Computed values

We ran r²SCAN+rVV10 on orthorhombic Bi2GeO5 (100) grown on tetragonal Cu2ZnGeS4 (001) and found that its interface separation energy is 0.690 J/m^2, its shortest nearest-neighbor distance across the interface is 1.96 angstrom and its potential step due to the interface dipole is -0.182 eV.

When Pnma SrSnO3(010) on Pnma CaSnO3(010) is calculated with r²SCAN+rVV10, the interface separation energy is 3.08 J/m^2, the shortest nearest-neighbor distance across the interface is 2.06 angstrom and the potential step due to the interface dipole is 1.26 eV.

When Pm-3n V3Si(110) on P63/mmc Ru(0001) is calculated with r²SCAN+rVV10, the interface separation energy is 5.47 J/m^2, the shortest nearest-neighbor distance across the interface is 2.23 angstrom and the contact potential difference Φ(V3Si) − Φ(Ru) is -1.29 eV.

When cubic SiGe (110) grown on cubic CuCl (110) is calculated with r²SCAN+rVV10, the interface separation energy is 1.10 J/m^2, the shortest nearest-neighbor distance across the interface is 2.27 angstrom and the potential step due to the interface dipole is 0.485 eV.